Simulation summary

formula  space group  theory  electron effective mass [m_0]
Ba2Bi2S5  C2/m  r2SCAN+SOC  0.40